DFT results

Task: estimate the DFT-HSE06 result for a N interstitial (N_{i}) in monoclinic hafnia in P21/c (total magnetic moment 0 μB for q = +1 and 1 μB for q = 0, metastable configuration at q = 0) (remark: depends on the cell's size; from an extrapolated curve; such values missed their lab check).
Answer: structural relaxation energy of the q = 0 state from the atomic positions of the q = +1 state 0.66 eV and S (q = 0, from the q = +1 geometry) 16

Task: estimate the DFT-HSE06 result for Ba on Si's site in alpha-quartz SiO2 in P3221 (remark: this charge state isn't settled).
Answer: nearest-neighbour Ba–O distance, charge state -2 2.36 angstrom and off-centre displacement of the Ba atom at charge -2 0.93 angstrom

Task: estimate the r²SCAN-D4//ωB97X-D3(BJ) result for gaseous TaO(NH2) (name: amidooxotantalum) (remark: not checked against measurements).
Answer: IP_vert 7.15 eV, adiabatic ionization potential 7.06 eV, vertical first electron affinity 0.82 eV, EA_adiab 0.95 eV and VDE of the anion 1.21 eV

Task: estimate the RPBE//rev-vdW-DF2 result for the reaction Rh(acac)3(g) + 3/2 CH3OH(g) → Rh(s) + 3 Hacac(g) + 3/2 HCHO(g) (Hacac: acetylacetone (enol), acac: acetylacetonate) (remark: this method missed its lab check, putting depositions too far uphill).
Answer: reaction energy (electronic) 0.31 eV, ΔG at 200 °C with each gas at 1 bar -1.69 eV, ΔG at 300 °C with each gas at 1 bar -2.05 eV and ΔG at 400 °C with each gas at 1 bar -2.40 eV

Task: estimate the PBE0-D3(BJ)//ωB97X-D3(BJ) result for the gas-phase dissociation AlMe2(OSiMe3) → AlMe2 + OSiMe3 (remark: not checked against measurements).
Answer: 0 K bond dissociation energy 5.60 eV

Task: estimate the ωB97X-D3(BJ) result for gaseous TaCl4(NHtBu) (name: (tert-butylamido)tetrachlorotantalum).
Answer: largest angle subtended at Ta by Cl and N 113 degrees

Task: estimate the rev-vdW-DF2 with HSE06 band edges result for a Ru-on-In substitution (Ru_{In}) in ordered In0.75Al0.25As in P-43m (ordered alloy, chemical potentials referenced to the elemental phases) (remark: not checked against measurements).
Answer: formation energy with the Fermi level at midgap 1.83 eV and preferred defect charge q with the electron chemical potential at mid-gap 1 e

Task: estimate the HSE06 ΔSCF on r²SCAN+rVV10 geometries result for an Al atom (in C2H6Al; bonded to 2 C, and to 2 O of the surface) of reacted AlMe2Cl (split into C2H6Al (on Al and O) and Cl (on Al)) on bare a-Al2O3 (surface coverage 0.90 nm⁻²) (remark: its lab check passed, but had no case like this; one small patch, and a learned potential made the glass; other products may be lower).
Answer: EB(Al 2p3/2) − EB(substrate Al 2p3/2) 0.02 eV

Task: estimate the DD-r²SCAN result for a Cu-on-Hf substitution (Cu_{Hf}) in ordered Hf0.5Zr0.5O2 in Pc (total magnetic moment 3 μB for q = +2 and 4 μB for q = +1, metastable configuration at q = +1) (remark: the same atoms are lower as another defect; one charge is never the lowest (negative U); such values missed their lab check).
Answer: classical (Franck-Condon) emission energy for radiative electron capture at charge +2 3.94 eV

Task: estimate the r²SCAN ΔSCF result for W on In's site next to Zn on Ga's site in InGaZnO4 in P2/m (Ga and Zn ordered in rows, charge +2, on the In site with 6 O at 2.15 to 2.21 Å, atom: W with 6 O at 1.84 to 2.07 Å, part of the defect) (remark: such values missed their lab check, which had only other elements; less sure, as charge may have moved towards the hole).
Answer: W 4f core-level binding energy shift relative to substitutional W on the Ga site in charge state +3 -0.73 eV and W 4f XPS shift due to final-state effects (referenced to tungsten substituting for gallium in the +3 charge state) -0.19 eV

Q: What does transition-state theory on optB88-vdW//r²SCAN+rVV10 give for tetrakis(dimethylamido)molybdenum adsorbed on a full inhibitor layer of acetylacetone (enol) (bound by Hacac → C5H7O2* + ½ H2; 2.7 per nm²), less one molecule per cell, on clean W(110) (1.48 nm² periodic slab, gas held at 10 Pa) (remark: not checked against measurements; it binds more strongly between the inhibitors; its electronic state is in doubt; rates may be too high at low temperature; with estimated vibrations)?
A: The log10(θ) at adsorption-desorption equilibrium for the intact molecule, 250 °C, reactions ignored is -3.4.

Q: What does r²SCAN + dilute-defect thermodynamics give for pentatungsten trisilicide in I4/mcm (W excess of 0.2 at.%) (remark: this method missed its lab check on diffusion in compounds)?
A: The Q_eff for basal-plane diffusion via W vacancies at 300 °C, E_f + Em is 5.21 eV and the Q_eff (E_f + Em) for diffusion via Si interstitials, ⊥ c, 300 °C is 7.19 eV.